r2SCAN meta-GGA gives HfCoZn3 (P21/m) a magnitude of the Co quadrupole coupling constant of 44.8 MHz and a frequency of the uppermost Co NQR line of 9.43 MHz.

r2SCAN meta-GGA gives KNaGeF6 (Pnma) a magnitude of the Na quadrupole coupling constant of 1.95 MHz, a frequency of the uppermost Na NQR line of 1.04 MHz, a principal component of the electric field gradient at the germanium site of 1.38 ×10²¹ V/m², an EFG asymmetry parameter η at the Ge site of 0.81, a magnitude of the Ge quadrupole coupling constant of 6.54 MHz and a frequency of the uppermost Ge NQR line of 1.03 MHz.

r2SCAN+rVV10 predicts that BaSr2Al2P4 (C2/m) has a magnitude of the Sr quadrupole coupling constant of 42.1 MHz, a frequency of the uppermost Sr NQR line of 6.96 MHz, a principal component of the electric field gradient at the aluminum site of -1.76 ×10²¹ V/m², an EFG asymmetry parameter η at the Al site of 0.02, a magnitude of the Al quadrupole coupling constant of 6.24 MHz and a frequency of the uppermost Al NQR line of 1.87 MHz.

r2SCAN meta-GGA predicts that MgCu6Ge2 (P4/mmm) has a magnitude of the Ge quadrupole coupling constant of 17.9 MHz and a frequency of the uppermost Ge NQR line of 2.99 MHz.

r2SCAN meta-GGA predicts that Hf4NbGa3 (I4/mcm) has a magnitude of the Nb quadrupole coupling constant of 60.8 MHz and a frequency of the uppermost Nb NQR line of 10.1 MHz.

r2SCAN meta-GGA gives MgRuGe (P4/nmm) a magnitude of the Ru quadrupole coupling constant of 64.5 MHz, a frequency of the uppermost Ru NQR line of 19.3 MHz, a principal component of the electric field gradient at the germanium site of -2.53 ×10²¹ V/m², an EFG asymmetry parameter η at the Ge site of 0.00, a magnitude of the Ge quadrupole coupling constant of 12.0 MHz and a frequency of the uppermost Ge NQR line of 2.00 MHz.

r2SCAN meta-GGA gives Pd5InGe (P4/mmm) a magnitude of the Ge quadrupole coupling constant of 4.20 MHz and a frequency of the uppermost Ge NQR line of 0.700 MHz.

r2SCAN+U predicts that CsBe2UCl8 (R-3) has a magnitude of the Be quadrupole coupling constant of 0.473 MHz and a frequency of the uppermost Be NQR line of 0.236 MHz.